DFT results

DFT-r2SCAN gives Cu₂ZnGeS₂Se₂ (space group Fmm2, no. 42) (remark: without LO-TO splitting) a highest phonon wavenumber at q = 0 (without LO–TO splitting) of 336 cm^-1.
DFT-r2SCAN gives MgScCu₄ (space group F4̄3m, no. 216) (+2% uniaxial strain along [111]) (remark: without LO-TO splitting) a highest phonon wavenumber at q = 0 (without LO–TO splitting) of 295 cm^-1.
r²SCAN+D4 predicts that RbNaAuBi (space group Ama2, no. 40) (remark: without LO-TO splitting) has a highest phonon wavenumber at q = 0 (without LO–TO splitting) of 153 cm^-1.
DFT-r2SCAN predicts that Si2CGe (space group Fmm2) (-2.4% uniaxial strain along [001]) (remark: without LO-TO splitting) has a highest phonon wavenumber at q = 0 (without LO–TO splitting) of 698 cm^-1.
DFT-r2SCAN gives K₂PbSTe (space group P2₁/m, no. 11) (+3.6% shear strain between [100] and [010]) (remark: without LO-TO splitting) a highest phonon wavenumber at q = 0 (without LO–TO splitting) of 290 cm^-1.
DFT-PBEsol gives Zr₂NbC (space group P6̄m2, no. 187) (remark: without LO-TO splitting) a highest phonon wavenumber at q = 0 (without LO–TO splitting) of 597 cm^-1.
r²SCAN+D3(BJ) gives CN6O (space group Pnma) (at 2 GPa) (remark: without LO-TO splitting) a highest phonon wavenumber at q = 0 (without LO–TO splitting) of 2294 cm^-1.
rVV10 gives Bi₂OTe₂ (space group C2/m, no. 12) (remark: without LO-TO splitting) a highest phonon wavenumber at q = 0 (without LO–TO splitting) of 474 cm^-1.
DFT-PBEsol gives Mo₂RuCu (space group Fm3̄m, no. 225) (remark: without LO-TO splitting) a highest phonon wavenumber at q = 0 (without LO–TO splitting) of 185 cm^-1.
r²SCAN+D3(BJ) predicts that rocksaline MgMoN₂ (remark: without LO-TO splitting) has a highest phonon wavenumber at q = 0 (without LO–TO splitting) of 804 cm^-1.
DFT-r2SCAN predicts that Fr₂NbOF₅ (space group I4mm, no. 107) (-1.5% uniaxial strain along [100]) (remark: without LO-TO splitting) has a highest phonon wavenumber at q = 0 (without LO–TO splitting) of 889 cm^-1.
DFT-r2SCAN predicts that GeF₃ (space group Fm3̄m, no. 225) (remark: without LO-TO splitting) has a highest phonon wavenumber at q = 0 (without LO–TO splitting) of 629 cm^-1.
DFT-r2SCAN gives BaAl₂Se₄ (space group I4/m, no. 87) (on the lattice of BaFe2Se4) (remark: without LO-TO splitting) a highest phonon wavenumber at q = 0 (without LO–TO splitting) of 527 cm^-1.
r²SCAN+rVV10 gives In2ZrF6 (space group P-3m1) (-3.6% biaxial strain in the (0001) plane) (remark: without LO-TO splitting) a highest phonon wavenumber at q = 0 (without LO–TO splitting) of 576 cm^-1.
HSE06+D3(BJ) predicts that 1T-TiTe2 (space group P-3m1) (+1% uniaxial strain along [1-100]) (remark: without LO-TO splitting) has a highest phonon wavenumber at q = 0 (without LO–TO splitting) of 312 cm^-1.
DFT-PBEsol gives Cd3HgSe2Te2 (space group P3m1) (remark: without LO-TO splitting) a highest phonon wavenumber at q = 0 (without LO–TO splitting) of 184 cm^-1.
DFT-r2SCAN gives Lu₂RuNi₃ (space group R3̄m, no. 166) (remark: without LO-TO splitting) a highest phonon wavenumber at q = 0 (without LO–TO splitting) of 286 cm^-1.
DFT (LDA) predicts that La₂ZnAl₃ (space group R3̄m, no. 166) (remark: without LO-TO splitting) has a highest phonon wavenumber at q = 0 (without LO–TO splitting) of 322 cm^-1.
r²SCAN+D3(BJ) gives Be₄SO₃ (space group Amm2, no. 38) (-2% biaxial strain in the (001) plane) (remark: without LO-TO splitting) a highest phonon wavenumber at q = 0 (without LO–TO splitting) of 944 cm^-1.
DFT-r2SCAN predicts that Ag₂SiSe₃ (space group P2₁/c, no. 14) (-1.2% uniaxial strain along [010]) (remark: without LO-TO splitting) has a highest phonon wavenumber at q = 0 (without LO–TO splitting) of 462 cm^-1.
EAM (force field) gives TaW₂Ti (space group Imm2, no. 44) (remark: without LO-TO splitting) a highest phonon wavenumber at q = 0 (without LO–TO splitting) of 280 cm^-1.
BEEF-vdW predicts that tetradymite Bi₂Te₂S (remark: without LO-TO splitting) has a highest phonon wavenumber at q = 0 (without LO–TO splitting) of 190 cm^-1.
DFT-r2SCAN predicts that Li₂AuCu₃ (space group P4/mmm, no. 123) (remark: without LO-TO splitting) has a highest phonon wavenumber at q = 0 (without LO–TO splitting) of 441 cm^-1.
MACE-MPA-0+D3(BJ) (machine-learned potential) gives cubic CaSiO₃ perovskite (remark: without LO-TO splitting) a highest phonon wavenumber at q = 0 (without LO–TO splitting) of 737 cm^-1.